Simulation summary

According to DFT-HSE06, K2NaLuF6 [I4/m] (on the lattice of Rb2NaLuF6) has a computed smallest direct gap of 8.402 eV.

At the DFT-PBEsol level, Al7P5Sb2 [R3m] shows a shear modulus (Hill average) of 36.87 GPa, a Young's modulus (Hill average) of 94.62 GPa, an elastic constant C11 of 125.3 GPa, an elastic constant C12 of 47.91 GPa, an elastic constant C13 of 40.65 GPa and an elastic constant C33 of 145.5 GPa.

At the DFT-r2SCAN level, AuAsO4 [C2/c] shows a density of 6.058 g/cm³, a mean distance to the nearest neighbour of 1.749 Å, a lattice constant a of 8.032 Å, a lattice constant b of 5.877 Å, a lattice constant c of 7.849 Å and a β of the conventional cell of 96.33 °.

At the DD-r²SCANH+SOC level, KBaBO3 [C2/m] shows a computed band gap of 7.0 eV.

According to r²SCANh, 2H-CrS2 (+5.4% [11-20]/[0001] shear strain) has a computed band gap of 1.3 eV.

According to DFT-r2SCAN, K4OBrI [I4mm] (remark: without LO-TO splitting) has a highest zone-center phonon of 290 cm⁻¹.

According to DFT-r2SCAN, Al2BPAs2 [P3m1] (at 12 GPa) has a change in volume of -10.47 %.

At the DFT-r2SCAN level, PdSe2F [C222_1] (+2% uniaxial deformation along [100]) shows a longest distance from Se to its first shell of neighbours of 2.828 Å and a mean transverse strain of -0.650 %.